Calculated properties

Q: What does r2SCAN give for a free-standing 2D crystal of In1 Te1?
A: The lowest zone-center optical phonon frequency (negative if imaginary) is 31.51 cm-1.